Computed values

## K5CuO4 (P-1), (001) surface
r2SCAN+U results
E_surf: 0.22 J m-2

## GaAlSi2As2 (P63mc), (11-21) surface
r2SCAN+rVV10 results
remark: may be polar
E_surf: 1.19 J m-2